DFT (LDA) gives Co6TiSiGe5 (P6mm, #183) (at 5 GPa) a density of states within about 0.4 eV of the Fermi energy of 0.720 states/eV per atom and a maximum local spin moment of 0.000 μ_B.
DFT-HSE06 predicts that Rb2Pd3Se4 (Fddd) has a calculated direct gap Eg,dir of 2.027 eV.
GW (G0W0@PBE) gives B1 MgO a calculated bandgap of 7.30 eV. Experimentally, it has a band gap of 7.8 eV (direct).
DFT-PBE predicts that YNi2B2C (I4/mmm) (at 9 GPa) has a (V − V0)/V0 of -4.388 %.
DFT-PBE predicts that PtAl2 (I4/mmm, #139) (-3% biaxial strain in the (001) plane) has a lattice parameter a of 3.308 angstrom, a unit-cell edge length c of 8.049 angstrom, a theoretical density of 9.390 g/cc, an average nearest-neighbour interatomic distance of 2.621 angstrom, a shortest center-to-vertex distance in the Pt coordination polyhedron of 2.675 angstrom and a distance from platinum to the furthest atom in its first coordination sphere of 2.728 angstrom. Measurements on unstrained PtAl2 (Fm-3m) find a density of 7.963 g/cm³ (X-ray).
DFT-PBEsol predicts that ZrWC2 (P-6m2, #187) (+2% biaxial strain in the (0001) plane) has a lowest zone-centre optic mode frequency (negative when imaginary) of 130.2 cm-1.
DFT (LDA) gives PbGeC2 (P-4m2) a compression modulus of 132 GPa.
DFT-PBEsol gives Pd2GeSi (Pmc21, #26) (-2% uniaxial strain along [001]) (remark: doubtful) a density of states within about 0.2 eV of the Fermi energy of 0.246 states/eV per atom.
PBE+D3(BJ) gives ZrTe2 (P-3m1, #164) (+2% biaxial strain in the (0001) plane) a density of states within about 0.2 eV of the Fermi energy of 0.310 states/eV per atom, an average Fermi velocity of 4.784 10⁵ m/s, a strain energy Es of 5.852 meV/atom and a mean in-plane stress σ∥ (positive = tensile) of 1.605 GPa.
non-SCC DFTB+LJ (tight binding) predicts that an atomically thin sheet of MoS2 (+0.5% uniaxial strain along a shortest lattice vector) has a hole effective mass mh* harmonically averaged over directions of 0.683 m_0, a strain energy Es of 0.333 meV/atom and an in-plane uniaxial stress (+ tensile, − compressive) of 0.677 N/m.
DFT (LDA) predicts that Ba3VO5 (I4/mcm, #140) has a ΔEf of -2.99 eV/atom.
LDA (VWN) predicts that Hg3SiTe (Pmmm, #47) (remark: doubtful) has a density of states within about 0.2 eV of the Fermi energy of 0.282 states/eV per atom.
vdW-DF-cx gives TiReSe4 (P-6m2) (remark: doubtful: it includes the strain energy of another functional's geometry) a ΔEf of -0.56 eV/atom.
MS2 gives TaNbSb2 (Imm2) a calculated bandgap of 0.00 eV.
DFT-r2SCAN predicts that Ge3Sn (R3m, #160) has a ΔEf of 0.05 eV/atom.
DFT-PBEsol gives a sheet of AlBP2 an average nearest-neighbour interatomic distance of 1.962 angstrom, a thickness d from the bottommost to the topmost atom of 0.000 angstrom, a lattice parameter a of 3.477 angstrom, a unit-cell parameter b of 6.316 angstrom and a mean first-shell distance ⟨R⟩ for the P site of 1.910 angstrom.